[DFT-PBEsol] CdCoO₃ (space group P4/mmm, no. 123), at 6 GPa: lattice parameter along the a axis = 3.590 Å, c-axis lattice parameter = 3.845 Å, volumetric mass density = 7.349 g/cc, mean distance to the closest neighbouring atom = 1.969 Å, d_min(Co–first shell) = 1.795 Å, longest Co–neighbour distance in the first coordination sphere = 1.923 Å
[GLLB-SC] Hg₂ZnTe₃ (space group C2, no. 5): calculated VBM–CBM gap = 1.20 eV
[DFT-PBEsol] CuAg₂Sn (space group Fm3̄m, no. 225): mean density of states in a window of roughly ±0.2 eV centred on EF = 0.211 states/eV per atom, ⟨vF⟩ = 12.15 10⁵ m/s
[DFT-PBE] WHfS₄ (space group P6̄m2, no. 187), keeping the WVS₄ lattice: calculated VBM–CBM gap = 0.00 eV
[DFT (LDA)] TiTaNbIr₉ (space group P4mm, no. 99): mean density of states in a window of roughly ±0.4 eV centred on EF = 0.503 states/eV per atom
[DFT-PBEsol] MoHfCN (space group P4/mmm, no. 123) (remark: without LO-TO splitting): highest phonon wavenumber at q = 0 (without LO–TO splitting) = 587 cm⁻¹
[TPSS] ordered Ta₀.₅Nb₀.₅S₄ (space group P422, no. 89): mean density of states in a window of roughly ±0.2 eV centred on EF = 0.250 states/eV per atom
[DFT (r2SCAN)] NbRu2Co (space group P4/mmm): bulk modulus B = 273 GPa